Within PBEsol, the (110) surface plane of L10 CoNi (film 6.9 angstroms in thickness) is found to have a WF of 4.83 eV.